Ca₂RhPt₃Si₄ (P4̄m2) was studied in DFT-r2SCAN, where its colour parameter L* equals 81, its CIELAB a* (+ red, − green) equals -3, its b* equals 7 and its CIELAB chroma C* equals 8.
Fe7Al4Ge6 (Im-3m) was studied in DFT-r2SCAN, where its net magnetization equals 0.57 μB per atom.
Within DFT-r2SCAN, ScRu₃Ga₂ (Cmmm) is found to have an ε2 at 3 eV excluding the intraband (Drude) term of 16 and an ε2 at 5 eV excluding the intraband (Drude) term of 11.
CaV₂O₄ (Fddd) was studied in r2SCAN+U, where its net magnetization equals 0.00 μB per atom.
Sr₂Pd₄Ga₃Al (P4̄m2) was studied in DFT-r2SCAN, where its Al 3p orbital occupancy per atom equals 2.1 and its band center ε_3p − EF of occupied Al states equals -2.82 eV.
Within DFT-r2SCAN, CoIr (R-3m) is found to have a magnitude of the Co spin magnetic moment with spin-orbit coupling of 1.98 Bohr magnetons.
La2PrNdO4Se3 (Amm2) was studied in DFT-r2SCAN, where its electron DOS mass mde equals 0.88 m_0, its effective density of states in the conduction band at 300 K equals 2.1e+19 per cm³, its energy of the next conduction band above the lowest one equals 1.06 eV, its hole effective mass mp* equals 0.54 m_0, its density-of-states mass md* for holes equals 3.0 m_0 and its valence-band effective DOS at 300 K equals 1.3e+20 per cm³.
Within r2SCAN+rVV10, Tl₆MnNbS₈ (P4̄3m) is found to have a formation energy of -0.61 eV per atom.